r2SCAN predicts that a Ga atom (bonded to 4 O; 3.00 Å from the defect) at an O vacancy (charge +2; the missing O was bonded to 3 Ga; nearest metals Ga at 2.3 Å, Ga at 2.3 Å, Ga at 2.9 Å, Ga at 3.0 Å and Zn at 3.3 Å) in a-GaZnO (Ga:Zn = 5:1) (remark: such values missed their lab check; a learned potential made the glass; includes a lasting rearrangement of the glass) has a C_Q (e²qQ/h) of ⁷¹Ga of -16.0 MHz and an electric field gradient asymmetry parameter of 0.81.